Compound	Symmetry	Functional	Transverse speed of sound in a polycrystal [km/s]	Elastic Debye temperature [K]
ordered Mg0.5Cd0.5In2O4	F-43m	SevenNet-0+D3(BJ) (machine-learned potential)	2.581	361.8
AgAu	P4/mmm	MACE-MPA-0 (machine-learned potential)	1.367	175.5